Calculated properties

crystal  space group  system  experiment  functional  result
zinc-blende indium phosphide  No. 216  -1% biaxial strain in the (111) plane  unstrained InP (zincblende, F-43m): electron mass 0.078 m_e  LDA  me* 0.05 m0
tetragonal rubidium silver bromide (RbAgBr2)  No. 123  -  -  GGA-PBEsol  Debye characteristic temperature from elastic data 145.1 K